First-principles data

F7SbZn (Imma) by r²SCAN -> mean atomic volume 15.8 Å³ per atom
Cr5F13 (C2/m) by HSE06 -> maximum local moment m_max 2.91 Bohr magnetons, spontaneous magnetization 0.00 T, lowest energy among non-FM spin configurations, referenced to FM -100 meV per magnetic atom